Computed values

* amorphous Ga2O3, O atom (neighbours Ga at 1.91 Å (which has 4 O), Ga at 1.93 Å (5 O), Ga at 2.24 Å (5 O), Ga at 2.27 Å (5 O); 1.55 Å from the defect) at an O vacancy (charge +2; the missing O was bonded to 3 Ga; nearest metals Ga at 1.7 Å, Ga at 2.0 Å, Ga at 2.8 Å, Ga at 3.3 Å and Ga at 3.3 Å): r2SCAN (remark: such values missed their lab check; a learned potential made the glass; includes a lasting rearrangement of the glass) quadrupole coupling C_Q of ¹⁷O 3.68 MHz, field-gradient asymmetry η 0.50
* bare Al(111) surface, band of the symmetric Al-O stretch of O bonded to three Al (mixed with the motion of the slab's own bonds; one mode per cell) at the reacting site after the step MoO2Cl2 → MoOCl2* + O*, 1.1 nm² cell: r2SCAN+rVV10 (remark: the product may have lower forms) mean length of the stretching bonds 1.826 Å, Cartesian force constant between the bond's two atoms (along the bond) 9.8 eV/Å², share of the named motion in the band 79 %
* substoichiometric polar Pca2_1 ZrO2 with uncompensated oxygen vacancies occupying 3.12% of the O sublattice, clamped to the polar phase's (111) plane at 0% biaxial strain, in its own lowest orientation, Zr32O62 cell: HSE06 on r2SCAN+rVV10 geometries (remark: not checked against measurements) highest filled level relative to the polar Pca21 film's (aligned at the anions) 0.00 eV, lowest empty level relative to the polar Pca21 film's (aligned at the anions) 0.00 eV
* SrO termination of the clean tetragonal SrTiO3(001) surface, etch step SF4(g) → F (on 2 Sr) + F (on 3 Sr and 1 Ti) + SF2 (on 2 O and 2 Sr), with the surface's Ti-O, Sr-O and Sr-O parted (SF4 breaking its S-F bond), 1.21 nm² cell: rev-vdW-DF2//r2SCAN+rVV10 (remark: not checked against measurements) reaction energy (from the separated reactants to the product) -4.64 eV
* amorphous HfO2 with 6.7 F atoms/nm², surface Hf atom (bonded to 5 O and F, and to F of the adsorbate; 3.3 Å below the adsorbate-free surface's top heavy atom) beside intact adsorbed SiF4, coverage 0.84 per nm²: PBEsol ΔSCF on r2SCAN+rVV10 geometries (remark: its lab check passed, but had no case like this; one small patch, and a learned potential made the glass; the surface is metastable, as it has a lower form; its calibration, in a metal, may not carry over; a bond of the surface opens; less sure for a transition metal in a compound) core-level Hf 4f7/2 binding energy (from the vacuum level of the adsorbate-free surface, calibrated to one measured line) 22.16 eV
* V_O–S complex near the a-SiO2/a-InGaZnO4 interface, 5.6 Å into the amorphous SiO2 from interface 1: HSE06 (remark: one site in one model; not checked against measurements) binding energy (positive if bound) relative to a free S atom (charge +1 before and after) 3.52 eV, binding energy (positive if bound) relative to a free S atom (charge 0 before and after) 4.63 eV
* wurtzite zinc oxide, substitutional cobalt on the zinc site (Co_{Zn}), charge +1, 4 unpaired electrons, no free-carrier scattering, averaged over directions: HSE06 (partly with r2SCAN force constants) + T-matrix and Boltzmann transport (remark: the same calculation in r2SCAN missed its lab check on dopants that give free carriers; the defect's scattering is probably a little low; leaves out scattering by the defect's spin or reorientation; the change in the bonds probably reaches beyond the atoms calculated) lattice thermal conductivity at 300 K (1e17 defects/cm³) 54.1 W/(m K), lattice thermal conductivity at 300 K (1e18 defects/cm³) 54.1 W/(m K), lattice thermal conductivity at 300 K (1e19 defects/cm³) 53.6 W/(m K), lattice thermal conductivity at 300 K (1e20 defects/cm³) 49.2 W/(m K), lattice thermal conductivity at 300 K (1e21 defects/cm³) 31.5 W/(m K)
* amorphous In-Ga-Zn-O (In:Ga:Zn = 1:3:6), O atom (bonded to 2 In and 2 Zn; 2.68 Å from the defect) at an O vacancy holding one H (charge -1; as H on metal; the missing O was bonded to 3 In and 1 Zn; nearest metals In at 2.1 Å, Zn at 2.3 Å, In at 2.4 Å, In at 2.4 Å and In at 3.1 Å): r2SCAN (remark: such values missed their lab check; a learned potential made the glass; it may ionize in a larger cell; metals trap two of the electrons, and in HSE06 such forms are almost never as stable as charge +1) quadrupole coupling C_Q of ¹⁷O -1.93 MHz, field-gradient asymmetry η 0.86
* H_ad on the (111) face of Mo, the most weakly bound atom of an adsorbed layer of 9.7 H atoms/nm² (5 per cell), with the others left on the surface, most stable site: rev-vdW-DF2 largest displacement of a host atom (in the cell, from all its H atoms together) 0.10 Å, strain energy of the host lattice (in the cell, from all its H atoms together) 0.30 eV
* the gas-phase dissociative ionization e⁻ + Pd(OH)(Me-amd) → Pd(Me-amd)⁺ + OH + 2 e⁻, Me-amd: N,N'-dimethylacetamidinato: ωB97M-V//ωB97X-D3(BJ) (remark: not checked against measurements) thermochemical threshold energy at 0 K 9.50 eV
* reaction IrCl(CO)* → IrCl* + CO* on Si-terminated IrSi(011) (axes b < a < c) precovered with 2.5 Cl per nm², 1.57 nm² cell: r2SCAN+rVV10//rev-vdW-DF2 (remark: the same calculation in rev-vdW-DF2 missed its lab check on clean surfaces' barriers; an adsorbed state may be short-lived) activation barrier from the adsorbed reactant 1.15 eV
* HCOOH/Pt(111): RPBE//rev-vdW-DF2 (remark: the same calculation in rev-vdW-DF2 missed its lab check) adsorption energy (negative if bound) 0.04 eV, formation energy (against H2O(g), CH4(g) and H2(g)) 2.17 eV
* interstitial O near the interface of amorphous HfO2 on amorphous In2O3, 0.0 Å into the amorphous HfO2 from interface 1, bonded to 1 Hf + 2 O at charge +2, bonded to 2 Hf + 1 In at charge -2: r2SCAN (remark: one site in one model; the same calculation in HSE06 missed its lab check) transition level above valence band of amorphous In2O3 (+1/0) 0.23 eV, transition level above valence band of amorphous In2O3 (0/-2) 0.99 eV
* amorphous In-Ga-Zn-O (In:Ga:Zn = 2:3:1), Zn atom (bonded to 5 O; 3.50 Å from the defect) at interstitial H (charge -1; as H on metal; nearest metals Ga at 1.6 Å, Ga at 2.3 Å, Ga at 2.5 Å, Ga at 2.7 Å and Ga at 3.0 Å): r2SCAN (remark: such values missed their lab check; a learned potential made the glass; usually not the lowest form at this charge) quadrupole coupling C_Q of ⁶⁷Zn -24.0 MHz, field-gradient asymmetry η 0.84
* adsorbed Mo(OH)Cl4 splitting into adsorbed MoCl4 and OH on tetragonal MoSi2(110) with Mo/Si termination: harmonic transition-state theory on r2SCAN+rVV10//rev-vdW-DF2 (remark: the same calculation in rev-vdW-DF2 missed its lab check on barriers) log10 of the forward rate constant in s⁻¹ (200 °C) 4.3, log10 of the forward rate constant in s⁻¹ (300 °C) 5.9, log10 of the forward rate constant in s⁻¹ (400 °C) 7.0, log10 of the backward rate constant in s⁻¹ (300 °C, per site at unit coverages) 2.4
* amorphous Ta2O5 with 4.7 OH groups/nm², surface O atom (bonded to Ta, and to Ta of the adsorbate; 0.1 Å below the adsorbate-free surface's top heavy atom; one of 2 alike) beside the adsorbed product of the step O-H* + O-TaCl4* → (O)2TaCl3* + HCl (earlier: TaCl5 binds at O-H and loses Cl as HCl), coverage 0.79 per nm²: r2SCAN ΔSCF on r2SCAN+rVV10 geometries (remark: its lab check passed, but had no case like this; one small patch, and a learned potential made the glass; the surface is metastable, as it has a lower form; the product may have lower forms) core-level O 1s binding energy (from the vacuum level of the adsorbate-free surface, calibrated to one measured line) 534.64 eV, core-level O 1s binding-energy shift (relative to the substrate's own line) -0.59 eV, initial-state part of the O 1s shift (relative to the substrate's own line) -0.59 eV, final-state (screening) part of the O 1s shift (relative to the substrate's own line) 0.00 eV